Calculations on Ni$_3$PdPt$_2$O$_9$ (P3c1, No. 158) with r2SCAN+U yield a magnetization M of 0.0 μB/atom. With r2SCAN+rVV10, we obtain for CaHf$_3$S$_6$ (R-3, No. 148) a bulk elastic modulus of 57 GPa. With hybrid DFT (HSE06), we obtain for GaAl3N4 (Pmn21) a magnetization M of 0.0 μB/atom. With phonons at Γ and the response to a field (r2SCAN), we obtain for Co$_3$RhSn$_3$Ge$_3$Te$_6$ (R-3, No. 148) (temperature: 300, bands: hse06, carriers: electrons, doping: 19) a total (electronic + ionic) dielectric constant passed to AMSET of 30.5 and an effective PO phonon energy ħω_PO of 24 meV. Calculations on NbBeSi (P63/mmc) with DFT (r2SCAN) yield a shear modulus G of 127 GPa and a Young's modulus of 307 GPa. With r2SCAN+U, we obtain for Co$_2$VO$_4$ (P4$_1$, No. 76) a ρ of 5.23 g/cm3 and an E$_{hull}$ (compound itself excluded from the hull) of -13 meV/atom. Calculations on CoAl$_5$Te$_3$O$_{18}$ (100) (P4$_2$nm, No. 102) (spin-restricted) with DFT (r2SCAN) yield a surface energy of 1.7 J m-2. Calculations on SiAs$_4$S$_4$ (I-4, No. 82) with DD-r2SCANH with spin-orbit coupling yield a calculated band gap of 2.2 eV. With r2SCAN+rVV10, we obtain for MoB$_2$S$_4$ (P-6m2, No. 187) a shear modulus G of 45 GPa and a Young's modulus of 108 GPa. Calculations on CuAu-type copper indium sulfide (temperature: 300) with Boltzmann equation in the hybrid HSE06 yield a HSE06-BTE ⟨κ$_l$⟩ at room temperature of 9.62 W/mK, a lattice contribution to the thermal conductivity at room temperature, minimized over direction (Boltzmann equation, HSE06 hybrid functional) of 9.11 W/mK, a κ$_L$ anisotropy (max/min) at room temperature from the HSE06 phonon BTE of 1.08, an average frequency-normalised phonon broadening at room temperature at the HSE06 level of 2.2 % and a κ$_C$/(κ$_P$ + κ$_C$) at room temperature (phonon BTE, HSE06) of 0.73 %. In the lab, CuInS2 (chalcopyrite, I-42d) shows a thermal conductivity of 0.037 W/(cm K), or 3.7 W/(m K). With Boltzmann equation in PET-MAD, on a structure that the potential relaxed and DFT didn't, we obtain for RbLiHgTe$_2$ (Pnma, No. 62) (temperature: 300) an average phonon linewidth as a percentage of frequency at room temperature from a BTE calculation with a machine learning potential (MLP) of 7.82 %. Calculations on LaLu(BO$_3$)$_2$ (P-1, No. 2) with DFT (r2SCAN) yield a ρ of 6.25 g/cm3, an E$_{hull}$ (compound itself excluded from the hull) of 28 meV/atom and an E$_{coh}$ per atom of 7.08 eV per atom. Calculations on AgIn$_2$AsTe$_2$ (001) (I-4m2, No. 119) with r2SCAN+rVV10 yield a surface energy of 0.3 J m-2. Calculations on Ti$_3$MnCo$_4$Sn$_3$Sb (P-43m, No. 215) with DFT (r2SCAN) yield a maximum magnetic moment on an individual atom of 3.58 μB, a net magnetization of 0.05 T, a magnitude of the spin polarisation P at the Fermi energy of 17 % and a magnetic energy difference ΔE = E$_{other}$ − E$_{FM}$ (lowest-energy other order) of 10 meV per magnetic atom. With DFT (r2SCAN), we obtain for In$_4$Bi$_3$ (110) (I-43d, No. 220) a surface energy of 0.4 J m-2. With hybrid DFT (HSE06), we obtain for PtSn$_3$O$_8$ (Cmmm, No. 65) a V/N of 12 Å3/atom. With r2SCAN with independent particles and HSE06's gap, at long wavelengths, we obtain for KCu2ScB2S6 (P-3) (gap: HSE06, wavelength: 589, thickness: 500) a static refractive index in the independent-particle approximation of 2.25 and a static birefringence Δn (IPA) of 0.397. Calculations on MgPdPtSb (F-43m, No. 216) with r2SCAN+rVV10 yield an E$_{form}$ of -0.6 eV per atom. Calculations on CdSeS (P2$_1$3, No. 198) (temperature: 600, bands: hse06, carriers: holes, doping: 19) with AMSET without the carriers' screening of phonons (r2SCAN's bands fitted to HSE06's, with spin-orbit coupling) yield a thermoelectric power from AMSET for 10¹⁹ holes/cm³ at 600 K of 438 μV K⁻¹, a p-type PF_max (AMSET, 600 K) of 18.8 μW/(cm K²), an AMSET best-axis power factor S²σ at optimal hole doping at 600 K of 18.8 μW/(cm K²), a p-type power factor anisotropy at 600 K (AMSET, best-axis peak over worst-axis value at the same doping) of 1.0 and a maximum p-type thermoelectric figure of merit at 600 K (assumed κ$_L$) of 0.70. With DFT (r2SCAN), we obtain for Sr$_3$PbHf$_4$Ge$_4$O$_{20}$ (C2, No. 5) a bulk elastic modulus of 112 GPa. With r2SCAN+rVV10, we obtain for Ta$_8$WOsSb$_2$ (Pmm2, No. 25) a bulk elastic modulus of 226 GPa. With MPB, on r2SCAN+rVV10 with the gap of HSE06, we obtain for Ga$_3$WMo$_3$Se$_{11}$ (P321, No. 150) a smallest distance between the centers of two waveguides for 1550 nm light of 1011 nm. With DFT (r2SCAN), we obtain for cuprite (cuprous oxide) a magnetization M of 0.0 μB/atom. Calculations on thionyl fluoride (SOF$_2$) (P2$_1$/c, No. 14) with HSE06+D3 yield an E$_{form}$ of -1.6 eV per atom.